crystal	case	theory	remark	initial-state chemical shift of the O 1s binding energy from its mean in the defect-free film [eV]	change in the atom's initial-state O 1s binding energy on introducing the defect [eV]
low-density amorphous InGaZnO₄ (4.75 g/cm³)	O atom (bonded to 1 In, 1 Ga and 1 Zn; 1.68 Å from the defect) at interstitial H (charge +1; as a hydroxyl; nearest metals In at 2.5 Å, In at 2.5 Å, Zn at 2.6 Å, In at 2.7 Å and In at 2.7 Å)	r2SCAN	not checked against measurements; a learned potential made the glass; without the cell's charged background, about 0.2 eV higher per unit of positive charge; with the core hole its sign may differ	0.38	0.62